According to LAK on r2SCAN geometries, a Ga atom (neighbours O at 1.82, 1.87 and 1.88 Å; H at 1.53 Å; nearest metal Ga at 3.02 Å; 1.53 Å from the defect) at an O vacancy holding one H (charge -1; as H on metal; the missing O was bonded to 1 In and 2 Ga; nearest metals Ga at 1.6 Å, In at 1.6 Å, Ga at 2.2 Å, In at 3.1 Å and Ga at 3.6 Å) in amorphous InGaZnO4 quenched at 3 K/ps (remark: such values missed their lab check; a learned potential made the glass; metals trap two of the electrons, and in HSE06 such forms are almost never as stable as charge +1) has a gallium-71 quadrupolar coupling C_Q of 18.6 MHz and an electric field gradient asymmetry parameter of 0.86.